Calculations on the gas-phase reaction SbH2Ph → SbH2 + Ph with ωB97M-V//PBE0-D3(BJ) (remark: not checked against measurements) yield a BDE_298 of 276.1 kJ/mol, a Gibbs free energy of reaction at 298 K and 1 bar of 231 kJ/mol, a Gibbs free energy of reaction at 500 K and 1 bar of 200 kJ/mol and a Gibbs free energy of reaction at 700 K and 1 bar of 169 kJ/mol.
Calculations on an O vacancy with added 2 H near the interface of amorphous Al2O3 on amorphous In3GaZn2O8 (0.4 Å into the amorphous Al2O3 from interface 1) with HISS (remark: one site in one model; one charge is only metastable; the passivant doesn't stay bonded at the defect; the same calculation in HSE06 missed its lab check) yield a defect level (+4/+3) above EV of a-In₃GaZn₂O₈ of 5.49 eV and a defect level (+4/+2) above EV of a-In₃GaZn₂O₈ of 3.28 eV.
With harmonic transition-state theory on r2SCAN+rVV10//rev-vdW-DF2, we obtain for the reaction AlFI* → AlI* + F* on Al-terminated Al3Ta(110) (remark: the same calculation in rev-vdW-DF2 missed its lab check on barriers; the surface itself rearranges) a log10 of the backward rate constant in site⁻¹ s⁻¹ at 300 °C and unit coverages of 13.0.
With r2SCAN + harmonic transition-state theory, we obtain for oxygen vacancy (V_O) close to the interface between amorphous SiO₂ and amorphous InGaZnO₄ (1.6 Å into the amorphous SiO2 from interface 1, total charge +1, reaction: H in the O vacancy → the vacancy + H on a nearby anion) (remark: one path at one site in one model; may include a change elsewhere in the stack; only H's modes are counted; no tunnelling; not checked against measurements) a ratio of forward rate constants for H and D, kf(H)/kf(D), at 125 °C of 1.8, a ratio of forward rate constants for H and D, kf(H)/kf(D), at 400 °C of 1.5, a kr,H/kr,D at 125 °C of 3.9 and a kr,H/kr,D at 400 °C of 2.4.